Computed values

hydroxylated monoclinic HfO2(-111) surface (2.3 terminal OH/nm², 2.3 bridging OH/nm²), S atom (bonded to H and C, and to Hf of the surface; donating an H bond to O) of intact adsorbed PhSH, coverage 0.76 × 10¹⁴ cm⁻² / HSE06 ΔSCF on r2SCAN+rVV10 geometries (remark: not checked against measurements) / core-level S 2p3/2 binding-energy shift (relative to S bonded to H and C in gaseous PhSH): -1.03 eV
bare Ru(0001), S atom (in C2H5S; bonded to C, and to 3 Ru of the surface) of the adsorbed product of the step EtSH → SEt* + H* (EtSH dissociates at a bond to H), coverage 0.99 per nm² / PBEsol ΔSCF on r2SCAN+rVV10 geometries (remark: not checked against measurements; the product may have lower forms) / core-level S 2p3/2 binding-energy shift (relative to S bonded to H and C in gaseous EtSH, after adding the adsorbate-free surface's work function): -1.14 eV
non-crystalline SiO2 carrying 4.1 Si-CH3 terminations per nm² of surface, S atom (in a molecule with no bond to the surface; bonded to 3 O and C) of intact adsorbed MeSO3H, coverage 0.69 × 10¹⁴ cm⁻² / PBEsol ΔSCF on r2SCAN+rVV10 geometries (remark: not checked against measurements; one small patch, and a learned potential made the glass) / chemical shift ΔE_b of the S 2p3/2 core level relative to S with 3 O and one C as bonded neighbours in an isolated CH3SO3H molecule: -1.67 eV
Mo(110)-(2×1) with 0.5 ML of O in threefold hollow sites, S atom (bonded to 2 H, and to Mo of the surface) of intact adsorbed H2S, coverage 0.89 × 10¹⁴ cm⁻² / r2SCAN ΔSCF on r2SCAN+rVV10 geometries (remark: not checked against measurements; at best metastable, as a reacted form is lower) / S 2p3/2 chemical shift from sulfur bonded to 2 H in the free H2S molecule, vacuum-referenced by adding the adsorbate-free surface's work function: -0.97 eV / S 2p3/2 BE shift due to initial-state effects, relative to S with bonds to 2 H in H2S vapor, with the adsorbate-free surface's WF added: 2.31 eV / core-hole screening part of ΔE_B(S 2p3/2) relative to S coordinated by 2 H in H2S(g), with the adsorbate-free work function Φ added: -3.28 eV